Computed values

Ca3Ag3SbPAs (space group P-6), +0.5% biaxial strain in the (0001) plane by DFT-PBEsol => ε_⊥ (normal to the (0001) plane) -0.392 %
CuGaO2 (copper(I) gallium oxide) (space group R3m, No. 160), -1.5% isotropic strain within the (0001) plane by DFT-PBEsol => ε_⊥ (normal to the (0001) plane) 1.942 %
α-trisilicon tetranitride (space group P31c, No. 159), -0.5% isotropic strain within the (0001) plane by DFT-PBEsol => ε_⊥ (normal to the (0001) plane) 0.294 %
NbVN2 (space group P3m1, No. 156), +1% isotropic strain within the (0001) plane by DFT-PBE => ε_⊥ (normal to the (0001) plane) -0.414 %
WNb3Se7Te (space group P3m1, No. 156), -0.75% isotropic strain within the (0001) plane by r2SCAN+D3(BJ) => ε_⊥ (normal to the (0001) plane) 0.271 %
MoSSe (space group P3m1, No. 156), -3% isotropic strain within the (0001) plane by PBE+D3(BJ) => ε_⊥ (normal to the (0001) plane) 1.169 %
Na2TaNbO6 (space group R3), -1% biaxial strain in the (0001) plane by DFT-PBEsol => ε_⊥ (normal to the (0001) plane) 0.751 %
WMoTe4 (space group P-6m2), +1.5% biaxial strain in the (0001) plane by rev-vdW-DF2 => ε_⊥ (normal to the (0001) plane) -0.767 %
ordered AlP0.5As0.5 (space group R-3m, No. 166), +1% isotropic strain within the (0001) plane by DFT-PBE => ε_⊥ (normal to the (0001) plane) -0.914 %
hexagonal-diamond germanium, +1.2% isotropic strain within the (0001) plane by DFT-PBEsol => ε_⊥ (normal to the (0001) plane) -0.410 %
Li2HfMoO6 (space group R3), +0.8% biaxial strain in the (0001) plane by DFT-PBEsol => ε_⊥ (normal to the (0001) plane) -0.180 %
hexagonal caesium magnesium chloride (space group P63/mmc, No. 194), -3% isotropic strain within the (0001) plane by DFT-PBE => ε_⊥ (normal to the (0001) plane) 0.524 %
ordered Hf0.4Ti0.6C (space group R-3m, No. 166), +1% isotropic strain within the (0001) plane by DFT-PBE => ε_⊥ (normal to the (0001) plane) -0.566 %
Li4AuCuSb2 (space group R3m, No. 160), +2% isotropic strain within the (0001) plane by DFT-PBEsol => ε_⊥ (normal to the (0001) plane) -0.571 %
ordered Cd0.5Zn0.5Se (space group P63mc, No. 186), +1.5% isotropic strain within the (0001) plane by DFT-PBEsol => ε_⊥ (normal to the (0001) plane) -1.103 %
MnRuAs (space group P-62m, No. 189), -1.5% isotropic strain within the (0001) plane by DFT-PBEsol => ε_⊥ (normal to the (0001) plane) 1.664 %
Al6P5As (space group P3m1, No. 156), +2% isotropic strain within the (0001) plane by DFT-PBEsol => ε_⊥ (normal to the (0001) plane) -1.073 %
PbB2GeO6 (space group R-3, No. 148), -1.5% isotropic strain within the (0001) plane by DFT-PBE => ε_⊥ (normal to the (0001) plane) 1.888 %
La2ScAlO6 (space group R-3, No. 148), +0.8% isotropic strain within the (0001) plane by DFT-PBE => ε_⊥ (normal to the (0001) plane) -0.502 %
MoSTe (space group R3m, No. 160), +2.4% isotropic strain within the (0001) plane by PBE+D3(BJ) => ε_⊥ (normal to the (0001) plane) -1.421 %
ordered In0.4Al0.6N (space group R-3m, No. 166), +1.2% isotropic strain within the (0001) plane by DFT-PBE => ε_⊥ (normal to the (0001) plane) -0.389 %
K2NaCl3 (space group P-3m1, No. 164), -1.5% isotropic strain within the (0001) plane by DFT-PBEsol => ε_⊥ (normal to the (0001) plane) 1.436 %
gamma-gallium monoselenide (space group R3m, No. 160), -2% isotropic strain within the (0001) plane by PBE+D3(BJ) => ε_⊥ (normal to the (0001) plane) 1.275 %
Ga8P3NAs4 (space group R3m, No. 160), +1.5% isotropic strain within the (0001) plane by DFT-PBEsol => ε_⊥ (normal to the (0001) plane) -0.695 %
Mg3Ag4In (space group R-3m), -0.5% biaxial strain in the (0001) plane by DFT-r2SCAN => ε_⊥ (normal to the (0001) plane) 0.250 %
1T-chromium disulfide, +1.6% isotropic strain within the (0001) plane by rev-vdW-DF2 => ε_⊥ (normal to the (0001) plane) -1.292 %
ordered MoSe0.5Te1.5 (space group P3m1, No. 156), +0.75% isotropic strain within the (0001) plane by PBE+D3(BJ) => ε_⊥ (normal to the (0001) plane) -0.336 %
Hf2V (space group P-3m1, No. 164), +2% isotropic strain within the (0001) plane by DFT-PBE => ε_⊥ (normal to the (0001) plane) -1.698 %
HfPtSe3Te (space group P3m1, No. 156), +1% isotropic strain within the (0001) plane by PBE+D3(BJ) => ε_⊥ (normal to the (0001) plane) -0.879 %
TaNbW2S4Se4 (space group P-6m2), -1.6% biaxial strain in the (0001) plane by PBE+D3(BJ) => ε_⊥ (normal to the (0001) plane) 0.349 %
ordered NiGe0.25Si0.75 (space group R3, No. 146), +1% isotropic strain within the (0001) plane by DFT-PBEsol => ε_⊥ (normal to the (0001) plane) -1.077 %
RuCoNi (space group P3m1), +3% biaxial strain in the (0001) plane by DFT-PBEsol => ε_⊥ (normal to the (0001) plane) -1.673 %